r²SCAN+U gives a (100)-oriented surface of manganese(II) hexafluorotitanate in Fm-3m (F termination above MnTiF4, from the bulk band edges) an electron affinity χ of 4.8 eV.
r²SCAN with HSE06 band edges predicts that Cr on Li's site in Li4TaNb3O12 in R3 (site 3a at 0 0 0.5) (remark: further charges may be stable) has a (5+/4+) transition level above the valence band of 1.31 eV, a (5+/4+) transition level below the conduction band of 3.72 eV, a (4+/3+) transition level above the valence band of 1.40 eV, a (4+/3+) transition level below the conduction band of 3.63 eV, a (3+/2+) triple donor level above the valence band of 1.87 eV and a (3+/2+) triple donor level below the conduction band of 3.16 eV.
r2SCAN gives a (11-21)-oriented surface of epsilon-Fe2N-type tungsten semicarbide (a half layer of C termination above 3 W) a mean tensile surface stress (τ_11 + τ_22)/2 of 2.5 N/m.
HSE06 gives the point defect Mg(La) in CuLaS2 in P2_1/c a (+/−) transition level above the valence band of 0.29 eV and a (+/−) transition level below the conduction band of 1.90 eV.
HSE06 predicts that the (20-1) surface of Cu2ZnGeTeS3 in Cm (ending in Ge over 2 S, from the bulk band edges) has an electron affinity χ of 4.5 eV.
r2SCAN gives the (100) surface of Ag2RuF8 in C2/m (ending in F over Ag) an outward displacement of the outermost F atoms relative to the slab centre of 0.04 Å.
r2SCAN predicts that a (11-20)-oriented surface of In2Zn2O5 in R3m (In2Zn2O5 termination above In2Zn2O5) has an outward displacement of the outermost Zn atoms relative to the slab centre of -0.35 Å.
r2SCAN predicts that the dilute point defect Ba(Ta) in rock-salt tantalum mononitride has a ΔH_sol at saturation of 1.64 eV and a volume change of 21.3 Å³ per solute atom.
r²SCAN+rVV10 gives PtRhSe4 in P2/m a calculated E_gap with SO coupling of 0.00 eV.
r2SCAN predicts that a (40-3)-oriented surface of Mg2SrBa8 in C2/m (Ba2Mg termination above 2 Ba) has a workfunction of 2.5 eV.
r²SCAN+rVV10 with HSE06 band edges gives S on Br's site in CsNb4Br11 in Pmma (site 4j at 0.09 0.5 0.22, in the growth that favours it most) a defect formation energy ΔH_D,q (q = +1, E_F = E_V) of 0.50 eV, a defect formation energy ΔH_D,q (q = 0, E_F = E_V) of 0.55 eV and a defect formation energy ΔH_D,q (q = -1, E_F = E_V) of 1.43 eV.
RPA+ on HSE06's orbitals predicts that Zr migration by the interstitial mechanism in GaAs (zinc-blende, charge +2, unpaired electrons: 2) (remark: The search reached its limit of time before it had tried every likely hop, so a lower path is likelier than usual; If the spin changes on the way, to 0 unpaired electrons, the barrier in r2SCAN could be as low as 1.20 eV; If the spin changes on the way, to 0 unpaired electrons, the barrier in HSE06 could be as low as 1.32 eV) has a 3D migration barrier of 1.91 eV.